Simulation summary

According to HSE06 hybrid DFT, the (101) surface of BaLa2Zn3 (space group P4/mmm) (14.3 Å film) has an electronic DOS in a window of about ±0.2 eV centered on the Fermi energy of 0.784 states/eV per atom. At the r2SCAN meta-GGA level, titanium-site zirconium (Zr(Ti)) (site 2 of 3) in Ti₅Al₂N₃ (space group R3̄m) (1 in 20) shows a substitution energy of 0.56 eV. According to r2SCAN+SOC, the (100) surface of CdHg4SSe4 (space group I-4m2) (4.3 Å film) (remark: doubtful: it includes the strain energy of another functional's geometry) has a surface energy γ of 0.19 J/m^2. According to r2SCAN+rVV10, a 2D sheet of HfSeH₂ (space group R3̄m) (1 layer) has an E_vac − E_CBM of 4.67 eV. According to r2SCAN meta-GGA, calcium-site hafnium (Hf(Ca)) in ordered Ba₀.₈₇₅Ca₀.₁₂₅ (space group Fm3̄m) (1 in 4) has a unit cell dimension a of 12.47 angstrom, a mean distance between the dopant and its 12 nearest neighbours of 4.178 angstrom and a volume change per atom of -4.582 %. According to HSE06 hybrid DFT, the (100) surface plane of ScNiSn (space group Pnma) (13.2 Å film) has a work function of 4.33 eV. At the TASK level, a neutral Y-on-In antisite in Y3InN2 (space group P63/mmc) (36-atom cell) shows an electronic DOS in a window of about ±0.4 eV centered on the Fermi energy of 0.411 states/eV per atom. At the r2SCAN meta-GGA level, a neutral silicon monovacancy (V(Si)) (site 4 of 6) in ordered Sn₀.₃Ge₀.₁Si₀.₆ (space group Cm) (30-atom cell) shows an average displacement of first-nearest-neighbor atoms away from the defect site of -0.342 angstrom and a max. displacement of host atoms of 0.434 angstrom. According to r2SCAN meta-GGA, the (110) surface plane of LaNi₃Zn₂ (space group Cmcm) (6.1 Å film) has an electronic DOS in a window of about ±0.2 eV centered on the Fermi energy of 0.661 states/eV per atom. According to DFT (PBEsol), a thin (010)-oriented layer of MnFe₆Al₅ (about 12 Å thick ({110} on the underlying cubic axes)) has a unit cell dimension a of 3.999 angstrom, a length of lattice vector b of 5.647 angstrom, an average distance from each atom to its closest neighbor of 2.419 angstrom and a geometric thickness (center to center of the outermost atoms) of 10.42 angstrom. According to optB88-vdW, Zn substituting for Cu in Y3Cu4Si4 (space group C2/m) (1 in 12) (remark: doubtful: it includes the strain energy of another functional's geometry) has a substitution energy of 0.11 eV. At the DD-r2SCANH level, CaAl₂O₄ (calcium monoaluminate) (space group P2₁/m) shows a calculated widest gap in the density of states around EF of 8.704 eV and a calculated energy of the lowest unoccupied state relative to the highest occupied state of 8.704 eV.